DFT results

wurtzite beryllium oxide (P63mc), (11-20) in-plane biaxial strain of -0.75% | DFT-PBEsol | calculated smallest direct gap: 7.714 eV; vs measured: unstrained BeO (wurtzite, P63mc): band gap = 10.59 eV